Calculated properties

| formula | symmetry | theory | result |
|---|---|---|---|
| Ca₃CdO₄ | I4/mmm | the study of doping limits (r2SCAN, against HSE06's band edges) | p-type doping limit relative to the valence band maximum -0.18 eV; n-type doping limit below the CBM 0.24 eV |
| Lu₃AuO₆ | P1̄ | the study of doping limits (r2SCAN, against HSE06's band edges) | p-type doping limit relative to the valence band maximum 0.62 eV; n-type doping limit below the CBM 0.77 eV |
| ilmenite-type cadmium metagermanate | - | the study of doping limits (r2SCAN, against HSE06's band edges) | p-type doping limit relative to the valence band maximum 1.36 eV; n-type doping limit below the CBM -0.70 eV |
| LiMgZnGaTe4 | I-4 | the study of doping limits (r2SCAN, against HSE06's band edges) | p-type doping limit relative to the valence band maximum 0.65 eV; n-type doping limit below the CBM 0.86 eV; lower of the n-type and p-type doping limits 0.65 eV |
| RbCu₂TaTe₂Se₂ | Ama2 | the study of doping limits (r2SCAN+rVV10, against HSE06's band edges) | p-type doping limit relative to the valence band maximum -0.26 eV; n-type doping limit below the CBM 0.52 eV; higher of the two doping limits, each measured into the gap from its band edge 0.52 eV |
| Al₃SbTe₃ | Pc | the study of doping limits (r2SCAN+rVV10, against HSE06's band edges) | p-type doping limit relative to the valence band maximum 0.22 eV; n-type doping limit below the CBM 0.23 eV; lower of the n-type and p-type doping limits 0.22 eV |
| Zn₄PS₂Br | I4̄2m | the study of doping limits (r2SCAN, against HSE06's band edges) | p-type doping limit relative to the valence band maximum 1.10 eV; n-type doping limit below the CBM 1.09 eV; lower of the n-type and p-type doping limits 1.09 eV |
| Hg₂CdZnTe₄ | R3m | the study of doping limits (r2SCAN+rVV10, against HSE06's band edges) | p-type doping limit relative to the valence band maximum -0.44 eV |
| Cu₄Si₅O₁₂ | I4̄ | the study of doping limits (r2SCAN, against HSE06's band edges) | p-type doping limit relative to the valence band maximum -0.85 eV; n-type doping limit below the CBM 1.83 eV |
| Li₂GaAlSi₄As₈ | P4̄ | the study of doping limits (r2SCAN, against HSE06's band edges) | p-type doping limit relative to the valence band maximum 0.48 eV; n-type doping limit below the CBM 0.28 eV; lower of the n-type and p-type doping limits 0.28 eV |
| Sr4SiP4 | P-43n | the study of doping limits (r2SCAN+rVV10, against HSE06's band edges) | p-type doping limit relative to the valence band maximum 0.05 eV; n-type doping limit below the CBM 0.02 eV; higher of the two doping limits, each measured into the gap from its band edge 0.05 eV |
| CaZn3O4 | Pmn21 | the study of doping limits (r2SCAN, against HSE06's band edges) | p-type doping limit relative to the valence band maximum 0.37 eV; n-type doping limit below the CBM -1.08 eV |
| CsPt₂Se₃ | R3̄m | the study of doping limits (r2SCAN, against HSE06's band edges) | p-type doping limit relative to the valence band maximum -0.37 eV; n-type doping limit below the CBM -0.26 eV |
| Hg₃As₂Se₆ | I4̄3m | the study of doping limits (r2SCAN+rVV10, against HSE06's band edges) | p-type doping limit relative to the valence band maximum 0.10 eV; n-type doping limit below the CBM 0.45 eV; lower of the n-type and p-type doping limits 0.10 eV |
| PtTeO3 | Pnma | the study of doping limits (r2SCAN+rVV10, against HSE06's band edges) | p-type doping limit relative to the valence band maximum 0.26 eV; n-type doping limit below the CBM 1.08 eV |
| Sr₂ZrTiN₄ | P4/nmm | the study of doping limits (r2SCAN, against HSE06's band edges) | p-type doping limit relative to the valence band maximum 0.39 eV; n-type doping limit below the CBM -1.23 eV |
| CaB₂C₂ | I4/mcm | the study of doping limits (r2SCAN+rVV10, against HSE06's band edges) | p-type doping limit relative to the valence band maximum -0.26 eV; n-type doping limit below the CBM -1.98 eV |
| LiCuP2N4 | Pc | the study of doping limits (r2SCAN, against HSE06's band edges) | p-type doping limit relative to the valence band maximum -1.56 eV; n-type doping limit below the CBM 3.82 eV |
| BaY2Te4 | Pnma | the study of doping limits (r2SCAN, against HSE06's band edges) | p-type doping limit relative to the valence band maximum -0.53 eV; n-type doping limit below the CBM -0.76 eV |
| Ba3Zn2Sc2As2O5 | I4/mmm | the study of doping limits (r2SCAN, against HSE06's band edges) | p-type doping limit relative to the valence band maximum -0.68 eV; n-type doping limit below the CBM -0.02 eV |
| LiCu₂SbS₄ | I4̄ | the study of doping limits (r2SCAN, against HSE06's band edges) | p-type doping limit relative to the valence band maximum -0.40 eV; n-type doping limit below the CBM 0.12 eV |
| tetragonal strontium titanate | - | the study of doping limits (r2SCAN, against HSE06's band edges) | p-type doping limit relative to the valence band maximum 1.11 eV |
| RhSbP | P2₁/c | the study of doping limits (r2SCAN+rVV10, against HSE06's band edges) | p-type doping limit relative to the valence band maximum -0.87 eV; n-type doping limit below the CBM -0.74 eV |
| Ag₂CuPS₄ | I4̄2m | the study of doping limits (r2SCAN, against HSE06's band edges) | p-type doping limit relative to the valence band maximum -0.69 eV; n-type doping limit below the CBM 0.63 eV |